Calculated properties

Formula  Symmetry  Case  measured  Theory  Remark  Result
Hg2ZnSe3  C2  Al-for-Zn substitution, 25% Al doping  -  mBJ  -  calculated widest gap near the Fermi level 0.806 eV; calculated gap between filled and empty levels 0.000 eV
MgZn4O5  I4/mmm  Cu substituting for Zn (site 2 of 2), 1 in 20  -  PET-OMat-S+D3(BJ) (machine-learned potential)  -  substitution energy 2.16 eV
beta-MoB(001) surface  Cmcm  7.7 Å slab  -  DFT (r2SCAN)  -  surface energy 3.58 J/m2
GeHfO4(10-10) surface  P63mc  5.2 Å slab  -  HSE06@PBE  -  ionization energy 7.02 eV
beta-GaSe  P63/mmc  sheet, 1 layer  GaSe (phase not stated): ionisation energy 5.4 eV  PBE+D3  -  ionization energy 5.80 eV
TaSiC2  P63mc  -  -  DFT (PBEsol)  -  elastic constant C33 414.6 GPa; elastic constant C44 55.45 GPa
TiTaGe2Si2  C2  (100) surface, 4.3 Å film  -  DFT (PBE)  -  density of states within about 0.2 eV of the Fermi level 0.464 states/eV per atom
YAl2  Fd-3m  Lu-for-Y substitution, 1-in-8 replacement  -  DFT (r2SCAN)  doubtful  density of states within about 0.4 eV of the Fermi level 0.452 states/eV per atom
Y3AlO6  Cmc21  -  -  DFT (r2SCAN)  -  density 4.959 g/cm³; mean distance to the nearest neighbour 1.986 Å; lattice constant a 8.820 Å; lattice constant b 11.05 Å; lattice constant c 5.355 Å; mean distance from Y to its 7 nearest neighbours 2.354 Å
ordered ZrSe0.75S1.25  P1  -  -  r2SCAN+D3(BJ)  -  mean electron mass 0.75 m_e
RbMo3Te3  P63/m  Cs-for-Rb substitution, 1-in-4 replacement  -  DFT (PBEsol)  -  lattice constant a 9.900 Å; lattice constant c 4.570 Å; mean distance from the doped site to its 9 nearest neighbours 3.760 Å; change in volume per atom 1.504 %
Cd2SiO4  Pbam  (010) surface, 14.6 Å film  -  HSE06+D4  -  calculated smallest direct gap 1.916 eV
Cd2Zn2TeSe3  Fmm2  -  -  hybrid DFT (HSE06)  -  calculated band gap 1.58 eV
baddeleyite-type NbNO(001) surface  -  7.7 Å slab  -  DFT (PBE)  -  surface energy 1.24 J/m2
ordered Ta0.5Nb0.5C  P-6m2  neutral C vacancy defect (next to 3 Nb and 2 Ta), 32-atom simulation cell, with respect to the elemental phases  -  PET-OMAD-S (machine-learned potential)  -  defect formation energy 1.53 eV
zinc-blende BP  F-43m  (110) surface, 11.2 Å film  -  DFT (r2SCAN)  -  ionization energy 5.74 eV